TiO2-II (Pbcn) by r2SCAN -> lowest optical phonon at the zone centre (negative if imaginary) 147.6 cm⁻¹, mean lattice thermal conductivity at 300 K 7.765 W/(m K), mean lattice thermal conductivity at 300 K with a single isotope of each element 7.794 W/(m K) [measured: TiO2 (phase not stated): thermal conductivity 9 W/(m K) (273 K)]
tetragonal FePd₃Al₄ (P4/mmm, no. 123) by SevenNet-0 (machine-learned potential) -> lowest optical phonon at the zone centre (negative if imaginary) 55.28 cm⁻¹